{"formula": "orthorhombic HgB4O7", "sg": "No. 31", "case": "gallium on the mercury site (Ga_{Hg}), 1/4 substitution", "xc": "r²SCAN", "remark": "doubtful: the result may have an error that comes from the set-up or the analysis", "mean dopant–neighbour distance over the 5 closest atoms [Å]": 2.332}
{"formula": "triclinic La2W2O9", "sg": "No. 2", "case": "silver on the tungsten site (Ag_{W}) (5-fold site), 1/4 substitution", "xc": "HSE06", "remark": "doubtful: the cells may differ in a second way, such as a distortion that only some of them made, so their differences needn't come from the stated change", "mean dopant–neighbour distance over the 5 closest atoms [Å]": 2.154}